Calculated properties

We ran r2SCAN on the 17 O atoms (those within 4 Å of the defect) at an O vacancy holding one H (charge -1; as H on metal; the missing O was bonded to 2 Ga and 2 Zn; nearest metals Zn at 1.3 Å, Zn at 1.6 Å, Ga at 2.3 Å, In at 2.8 Å and Ga at 3.2 Å) in InGaZnO$_{4}$ quenched into the amorphous state at 3 K ps⁻¹ (remark: not checked against measurements; a learned potential made the glass; it may ionize in a larger cell; metals trap two of the electrons, and in HSE06 such forms are almost never as stable as charge +1; without the cell's charged background, about 0.2 eV higher per unit of positive charge) and found that its initial-state contribution to the mean oxygen 1s binding-energy shift from the same atoms in the absence of the defect is -0.16 eV.